Computed values

* α-quartz SiO2(10-10) with 7.6 vicinal silanols per nm², etch step (*O)3Si(OH) + HF(g) → (*O)3SiF + H2O(g) (HF replacing OH), 1.31 nm² supercell: r²SCAN+rVV10 (remark: this method missed its lab check on barriers) forward barrier from the adsorbed state 1.21 eV, transition state energy E_TS referenced to the free reactants 0.52 eV, energy barrier for the back reaction from the adsorbed product complex 1.35 eV
* gaseous WF5Cl, name: chloropentafluorotungsten: binary-encounter-Bethe (BEB) theory on Hartree-Fock orbitals with an ωB97M-V threshold (remark: not checked against measurements; Hartree-Fock's electronic state may differ from DFT's) maximum total EI cross section 10.3 Å², incident electron energy at maximum ionization cross section 111 eV
* amorphous InGaZnO4 (cooled at 270 K/ps), Ga atom (bonded to 4 O; 3.72 Å from the defect) at an O vacancy holding two H (charge 0; as two H on metals; the missing O was bonded to 2 In, 1 Ga and 1 Zn; nearest metals Ga at 1.8 Å, In at 2.2 Å, In at 2.3 Å, Zn at 2.3 Å and In at 3.6 Å): LAK on r²SCAN geometries (remark: such values missed their lab check; a learned potential made the glass) NQCC C_Q for Ga-71 11.8 MHz
* hydroxylated monoclinic HfO2(-111), with 2.3 terminal OH and 2.3 bridging OH per nm², surface Hf atom (bonded to 6 O, and to O of the adsorbate; 1.8 Å below the adsorbate-free surface's top heavy atom) beside the adsorbed product of the step O-H* + O-Hf(OMe)3* → (O)2Hf(OMe)2* + MeOH (earlier: Hf(OMe)4 monomer binds at O-H and loses OMe as MeOH), coverage 0.76 per nm²: PBEsol ΔSCF on r²SCAN+rVV10 geometries (remark: its lab check passed, but had no case like this; its calibration, in a metal, may not carry over; the product may have lower forms; less sure for a transition metal in a compound) Hf 4f7/2 binding energy (referenced to the vacuum level of the adsorbate-free surface, calibrated to one measured line) 21.02 eV